Task: estimate the r2SCAN meta-GGA result for an O atom (bonded to 1 In, 1 Ga and 1 Zn; 2.98 Å from the defect) at an O vacancy holding one H (charge +1; as H on metal; the missing O was bonded to 3 Ga; nearest metals Ga at 1.7 Å, Ga at 1.9 Å, Ga at 2.0 Å, Zn at 3.5 Å and Zn at 3.5 Å) in amorphous In-Ga-Zn oxide (In:Ga:Zn = 1:3:2) (remark: such values missed their lab check; a learned potential made the glass).
Answer: quadrupole coupling C_Q of ¹⁷O 4.88 MHz and field-gradient asymmetry η 0.29

Q: What does LAK on r²SCAN geometries give for an O atom (bonded to 1 In and 2 Zn; 2.49 Å from the defect) at interstitial H (charge -1; as H on metal; nearest metals Zn at 1.6 Å, In at 2.0 Å, Zn at 3.2 Å, Zn at 3.3 Å and In at 3.7 Å) in amorphous InGaZnO4 of low density (5.53 g/cm³) (remark: such values missed their lab check; a learned potential made the glass; usually not the lowest form at this charge)?
A: The quadrupole coupling C_Q of ¹⁷O is 5.14 MHz.

Q: What does LAK on r²SCAN geometries give for an O atom (bonded to 2 Ga and 2 Zn; 2.89 Å from the defect) at interstitial H (charge -1; as H on metal; nearest metals Ga at 1.6 Å, Zn at 1.8 Å, Zn at 2.8 Å, Ga at 2.9 Å and Ga at 2.9 Å) in amorphous Ga-Zn-O with Ga:Zn = 1:2 (remark: such values missed their lab check; a learned potential made the glass; usually not the lowest form at this charge)?
A: The quadrupole coupling C_Q of ¹⁷O is 3.16 MHz.

Q: What does LAK on r²SCAN geometries give for an O atom (bonded to 2 Ga and 1 Zn; to 1 In, 2 Ga and 1 Zn without the defect; 3.29 Å from the defect) at interstitial H (charge +1; as a hydroxyl; nearest metals Zn at 2.5 Å, In at 2.5 Å, Zn at 2.7 Å, In at 2.8 Å and Ga at 3.5 Å) in amorphous mixed oxide of indium, gallium and zinc in the atomic proportions 3:1:2 (remark: such values missed their lab check; a learned potential made the glass; includes a lasting rearrangement of the glass)?
A: The quadrupole coupling C_Q of ¹⁷O is 4.28 MHz.

Task: estimate the r²SCAN with semicore states result for an O atom (bonded to 3 In and 1 Zn at 1.96 to 2.28 Å) in amorphous mixed oxide of indium, gallium and zinc in the atomic proportions 10:1:1 (defect-free, quenched sample 3) (remark: such values missed their lab check; a learned potential made the glass).
Answer: quadrupole coupling C_Q of ¹⁷O 3.70 MHz

Q: What does r²SCAN with semicore states give for an O atom (bonded to 2 In and 1 Zn at 1.91 to 2.10 Å) in amorphous In-Zn-O with In:Zn = 1:1 (defect-free, quenched sample 4) (remark: such values missed their lab check; a learned potential made the glass)?
A: The quadrupole coupling C_Q of ¹⁷O is 3.94 MHz.

Q: What does LAK on r²SCAN geometries give for an O atom (bonded to 3 In; 3.14 Å from the defect) at interstitial H (charge -1; as a hydroxyl; nearest metals In at 2.7 Å, In at 2.9 Å, In at 2.9 Å, In at 3.0 Å and In at 3.2 Å) in amorphous In2O3 (remark: such values missed their lab check; a learned potential made the glass; the structure isn't a minimum in HSE06; it may ionize in a larger cell; metals trap two of the electrons, and in HSE06 such forms are almost never as stable as charge +1; includes a lasting rearrangement of the glass)?
A: The quadrupole coupling C_Q of ¹⁷O is 3.68 MHz.

Q: What does LAK on r²SCAN geometries give for an O atom (bonded to 3 Ga; 3.74 Å from the defect) at an O vacancy holding one H (charge +1; as H on metal; the missing O was bonded to 1 Ga and 3 Zn; nearest metals Zn at 1.7 Å, Zn at 1.9 Å, Zn at 2.2 Å, Ga at 2.9 Å and Zn at 2.9 Å) in amorphous In-Ga-Zn oxide (In:Ga:Zn = 1:3:6) (remark: such values missed their lab check; a learned potential made the glass)?
A: The quadrupole coupling C_Q of ¹⁷O is 5.43 MHz.

Task: estimate the HSE06 on r²SCAN geometries result for an O atom (bonded to 3 Ga; 3.48 Å from the defect) at an O vacancy holding two H (charge +2; as one H on metal and a hydroxyl; the missing O was bonded to 1 In and 2 Ga; nearest metals In at 2.0 Å, Ga at 2.2 Å, Ga at 2.2 Å, Ga at 3.2 Å and In at 3.3 Å) in amorphous In-Ga-O with In:Ga = 1:1 (remark: such values missed their lab check; a learned potential made the glass; the structure isn't a minimum in HSE06).
Answer: quadrupole coupling C_Q of ¹⁷O 6.17 MHz

Task: estimate the HSE06 on r²SCAN geometries result for an O atom (bonded to 2 Ga and 1 Zn; 2.82 Å from the defect) at an O vacancy (charge +2; the missing O was bonded to 1 Ga and 2 Zn; nearest metals Ga at 2.3 Å, Zn at 2.9 Å, Ga at 2.9 Å, Zn at 2.9 Å and Ga at 3.3 Å) in amorphous Ga-Zn-O with Ga:Zn = 5:1 (remark: such values missed their lab check; a learned potential made the glass; the sign means little, as η is near 1).
Answer: quadrupole coupling C_Q of ¹⁷O 4.93 MHz

Task: estimate the LAK on r²SCAN geometries result for an O atom (bonded to 3 Ga; 3.17 Å from the defect) at an O vacancy holding one H (charge -1; as H on metal; the missing O was bonded to 1 In and 3 Ga; nearest metals In at 2.0 Å, Ga at 2.1 Å, Ga at 2.2 Å, Ga at 2.4 Å and Ga at 3.2 Å) in amorphous In-Ga-O with In:Ga = 1:2 (remark: such values missed their lab check; a learned potential made the glass; metals trap two of the electrons, and in HSE06 such forms are almost never as stable as charge +1).
Answer: quadrupole coupling C_Q of ¹⁷O 4.06 MHz

Task: estimate the HSE06 on r²SCAN geometries result for an O atom (bonded to 2 Ga and 1 Zn at 1.83 to 1.94 Å) in amorphous mixed oxide of indium, gallium and zinc in the atomic proportions 2:2:1 (defect-free, quenched sample 6) (remark: such values missed their lab check; a learned potential made the glass).
Answer: quadrupole coupling C_Q of ¹⁷O 5.83 MHz

Q: What does r²SCAN with semicore states give for an O atom (bonded to 2 In and 2 Zn at 1.91 to 2.32 Å) in amorphous mixed oxide of indium, gallium and zinc in the atomic proportions 1:1:2 (defect-free, quenched sample 4) (remark: such values missed their lab check; a learned potential made the glass)?
A: The quadrupole coupling C_Q of ¹⁷O is -2.49 MHz.

Q: What does r2SCAN meta-GGA give for an O atom (bonded to 1 In, 1 Ga and 2 Zn; 3.51 Å from the defect) at an O vacancy (charge +2; the missing O was bonded to 1 Ga and 2 Zn; nearest metals Zn at 2.4 Å, Zn at 2.5 Å, Ga at 2.7 Å, In at 2.9 Å and Ga at 3.4 Å) in amorphous mixed oxide of indium, gallium and zinc in the atomic proportions 5:1:3 (remark: such values missed their lab check; a learned potential made the glass)?
A: The quadrupole coupling C_Q of ¹⁷O is -4.02 MHz and the field-gradient asymmetry η is 0.47.

Q: What does HSE06 on r²SCAN geometries give for an O atom (bonded to 1 In and 3 Zn; 2.74 Å from the defect) at an O vacancy holding two H (charge 0; as two H on metals; the missing O was bonded to 1 In and 3 Zn; nearest metals Zn at 1.9 Å, Zn at 2.1 Å, Zn at 2.2 Å, In at 2.3 Å and Zn at 3.0 Å) in amorphous In-Zn-O with In:Zn = 1:3 (remark: such values missed their lab check; a learned potential made the glass)?
A: The quadrupole coupling C_Q of ¹⁷O is -2.10 MHz.

Q: What does r²SCAN with semicore states give for an O atom (bonded to 3 Ga at 1.83 to 1.85 Å) in amorphous Ga2O3 (defect-free, quenched sample 3) (remark: such values missed their lab check; a learned potential made the glass)?
A: The quadrupole coupling C_Q of ¹⁷O is 5.22 MHz.